First-principles data

YTlSeTe (P-6m2, #187), (11-20) surface plane, 4.2 Å thick layer by HSE06 -> ionization potential 5.86 eV
CoNi (C2/m, #12) by r2SCAN -> density of states within about 0.2 eV of the Fermi level 0.880 states/eV per atom, mean Fermi velocity 3.318 10⁵ m/s, spin polarisation near the Fermi level -71.67 %, largest spin moment on one atom 1.888 μB [expt.: CoNi (Fm-3m): ordered moment 1.8 μB (for Co, neutron diffraction)]
YIrPtSi2 (P4/nmm, #129), (100) surface plane, 10.2 Å thick layer by r²SCAN+D3(BJ)-ATM (remark: doubtful: it includes the strain energy of another functional's geometry) -> surface energy 2.05 J/m²
V3Ag2 (I4/mmm), Ti substituting for V (8-fold site), 1 in 15 by r²SCAN+rVV10 -> substitution energy 0.38 eV
BeZnS2, slab cut parallel to the (010) plane, ≈7-Å-thick layer, film plane {110} in the underlying cubic frame by vdW-DF3-opt2 -> electron affinity 3.41 eV
In5AlAs4Sb2 (P3m1, #156), Sn on the In site (site 2 of 5), 1/15 substitution by PET-OMAD-S (machine-learned potential) -> substitution energy 0.48 eV
Na3HgF6 (R3, #146), In on the Hg site, 1/4 substitution by HSE06 (remark: doubtful: it includes the strain energy of another functional's geometry) -> substitution energy -7.30 eV
Ru2CoNi3 (P3m1, #156) by PET-OMat-S (machine-learned potential) -> formation energy 0.11 eV per atom
Sr3Au2Ga4 (C2/m, #12), (110) surface plane, 8.3 Å thick layer by SCAN+rVV10 -> work function 2.98 eV
LaAuBi2 (P4/nmm, #129) by BEEF-vdW -> density of states within about 0.4 eV of the Fermi level 0.427 states/eV per atom
AgAuTe (C2/m, #12) by SCAN+rVV10 -> density of states within about 0.2 eV of the Fermi level 0.167 states/eV per atom
Ti2Rh3 (I4/mmm, #139), (001) surface plane, 22.4 Å thick layer by r2SCAN -> density of states within about 0.2 eV of the Fermi level 0.667 states/eV per atom
PdNiP (P4/nmm, #129) by PBEsol+DMFT -> largest lasting moment of a d shell in the paramagnet 0.063 μB, largest instantaneous moment of a d shell 0.994 μB, mass enhancement of the quasiparticles 1.144
CdAlSbSe (R3m), (11-20) surface, 19.5 Å film by HSE12s -> ionization potential 5.47 eV
Ru2Co3 (C2/m, #12) by HSE06 -> density of states within about 0.2 eV of the Fermi level 0.447 states/eV per atom, spin polarisation near the Fermi level -27.15 %, largest spin moment on one atom 2.174 μB
α-vanadium pentoxide, Ge on the O site (1-fold site), 1/20 substitution by PBEsol+DMFT -> largest lasting moment of a d shell in the paramagnet 0.736 μB, largest instantaneous moment of a d shell 1.622 μB
Mg2RhAl3 (R-3m) by LDA (VWN) -> density of states within about 0.4 eV of the Fermi level 0.346 states/eV per atom
Nb2Rh9Zn (P4/mmm, #123), neutral Rh monovacancy (site 1 of 4), supercell of 48 atoms by HSE03 -> density of states within about 0.4 eV of the Fermi level 0.610 states/eV per atom
YCu4Zn2 (I4/mmm, #139), neutral Y on the Cu site, 28-atom supercell, referenced to the pure elements by r²SCAN+rVV10 -> formation energy 1.64 eV
LaAu2Zn2 (I4/mmm) by r2SCAN -> density of states within about 0.4 eV of the Fermi level 0.527 states/eV per atom
Y2BiO2 (I4/mmm, #139), Hf on the Y site, 25% Hf substitution by r2SCAN (remark: doubtful: the average over energy may be far from the value at the Fermi level itself, and can even change the other way) -> density of states within about 0.4 eV of the Fermi level 0.179 states/eV per atom
Ba2LaAg6 (P6/mmm), (10-10) surface, 14.4 Å film by HSE12s (remark: doubtful: it includes the strain energy of another functional's geometry) -> surface energy 0.60 J/m²
Nb2Mn3Ge (P63/mmc) by r2SCAN -> bulk modulus 133 GPa
SnGe (C2/m) by PET-OMAD-S (machine-learned potential) -> formation energy 0.03 eV per atom
Zn2SiF8 (C2/m, #12) by PBEsol -> mean electron effective mass 0.51 electron masses
Rh4Ag5 (I4/mmm, #139) by r2SCAN (remark: doubtful: two programs disagree under PBEsol) -> extinction coefficient at 589 nm 4.525, refractive index at 193 nm 0.870
Mg6CrMnO8 (P4/mmm, #123), neutral Mg monovacancy (site 1 of 3), supercell of 32 atoms by PBEsol+U -> density of states within about 0.4 eV of the Fermi level 0.059 states/eV per atom, spin polarisation near the Fermi level 100 %, net spin moment of the cell 16 μB, largest spin moment on one atom 4.458 μB
hcp copper (P6_3/mmc, #194) by optB88-vdW -> density of states within about 0.4 eV of the Fermi level 0.335 states/eV per atom
Ta5VMo4 (P4/mmm, #123) by SevenNet-0 (machine-learned potential) -> shear modulus (Hill average) 40.10 GPa, Young's modulus (Hill average) 113.7 GPa, elastic constant C11 294.3 GPa, elastic constant C12 196.9 GPa, elastic constant C13 198.0 GPa, elastic constant C33 293.6 GPa
Hf2InN (R-3m, #166) by rMS-RPBEl -> density of states within about 0.4 eV of the Fermi level 0.370 states/eV per atom
BeAs2 (P21/c), (100) surface, 8.4 Å film by MS2 -> ionization potential 5.18 eV
Ti5NbCN5 (P3m1, #156), neutral N monovacancy (site 5 of 5), supercell of 48 atoms by PBEsol (remark: doubtful: the k-mesh, or the interpolation on it, may be too coarse) -> density of states within about 0.4 eV of the Fermi level 0.386 states/eV per atom